First-principles data

| Formula | Case | Theory | Remark | Result |
|---|---|---|---|---|
| vacuum-separated Hf0.5Zr0.5O2 (211) slab containing 5 cation planes and constructed from the antipolar orthorhombic structure (space group Pbca) | Miller indices referred to a 10.0 × 5.2 × 5.1 Å cell, alternating Hf and Zr planes, 4 O replaced by NH per 90 Å² cell on each surface | r2SCAN+rVV10 | not checked against measurements; sensitive to the arrangement of H | average Bader charge on the cations of cation plane 1, counting from the surface of higher vacuum energy 2.60 e; average Bader charge on the cations of cation plane 2, counting from the surface of higher vacuum energy 2.67 e; average Bader charge on the cations of cation plane 3, counting from the surface of higher vacuum energy 2.67 e; average Bader charge on the cations of cation plane 4, counting from the surface of higher vacuum energy 2.67 e; average Bader charge on the cations of cation plane 5, counting from the surface of higher vacuum energy 2.59 e |
| a free-standing (111) film of 5 cation layers cut from cubic (Fm-3m) ZrO2 | with 2 H2O taken up on each face per 45 Å² cell | r2SCAN+rVV10 | not checked against measurements; the film left that phase as it relaxed, and what it became depends on the search | cation Bader charge averaged over cation layer 1 on both sides (layer 1 = outermost) 2.67 e; cation Bader charge averaged over cation layer 2 on both sides (layer 1 = outermost) 2.68 e; cation Bader charge averaged over cation layer 3 on both sides (layer 1 = outermost) 2.68 e |
| freestanding (0001)-oriented film of wurtzite ZnO (P63mc, 6 cation layers thick) | 2×2 supercell, 3 NH2⁻ adsorbed on the positive surface and as many H⁺ on the negative surface per 36 Å² cell | r2SCAN+rVV10 | not checked against measurements; the relaxation didn't fully converge | layer-averaged cation Bader charge (cation layer 1, numbered from the positive face of the polarisation) 1.26 e; layer-averaged cation Bader charge (cation layer 2, numbered from the positive face of the polarisation) 1.26 e; layer-averaged cation Bader charge (cation layer 3, numbered from the positive face of the polarisation) 1.26 e; layer-averaged cation Bader charge (cation layer 4, numbered from the positive face of the polarisation) 1.26 e; layer-averaged cation Bader charge (cation layer 5, numbered from the positive face of the polarisation) 1.25 e; layer-averaged cation Bader charge (cation layer 6, numbered from the positive face of the polarisation) 1.23 e |
| slab model of the orthorhombic Pbcn HfO2 (010) surface (free-standing, 6 cation layers) | indexing cell 4.9 Å × 5.7 Å × 5.2 Å, H2O uptake of 2 per 25 Å² per side | r2SCAN+rVV10 | not checked against measurements; it may have no barrier to the lower form; sensitive to the arrangement of H; only metastable | average Bader charge on the cations of cation plane 1, counting from the surface of higher vacuum energy 2.67 e; average Bader charge on the cations of cation plane 2, counting from the surface of higher vacuum energy 2.66 e; average Bader charge on the cations of cation plane 3, counting from the surface of higher vacuum energy 2.66 e; average Bader charge on the cations of cation plane 4, counting from the surface of higher vacuum energy 2.66 e; average Bader charge on the cations of cation plane 5, counting from the surface of higher vacuum energy 2.66 e; average Bader charge on the cations of cation plane 6, counting from the surface of higher vacuum energy 2.67 e |